GeHfO3 [R3m] by ωB97X → calculated E_gap 9.47 eV
PdTeSe [P3m1], 3 + 3 superlattice by rVV10 → calculated E_gap 0.00 eV
HfNb2N [P4/nmm] by r2SCAN → calculated E_gap 0.00 eV
Li3AgH4S4 [P2] by HSE06 → calculated E_gap 3.99 eV
AgCu2I2Br2 [P-42m], 2 + 2 superlattice by r2SCAN → calculated E_gap 0.00 eV
MgCdTe2 [P-6m2], 2 + 2 superlattice by SG4 → calculated E_gap 0.00 eV
HfRhPdAg [Pmmm] by PBEsol → calculated E_gap 0.00 eV
TaWRu4In2 [R-3m], 1 + 1 superlattice by v2-sregTM → calculated E_gap 0.00 eV
MgCdScN [P2/m], 3 + 3 superlattice by HSE06 → calculated E_gap 0.00 eV
CaPd2SnSi [I4mm] by PBEsol+DMFT → calculated E_gap 0.00 eV
SrAuAs [P63/mmc] by M06-SX → calculated E_gap 0.00 eV
Sc2Se3, free-standing 2D crystal, two layers, parallel, Se over Sc by mTASK → calculated E_gap 2.57 eV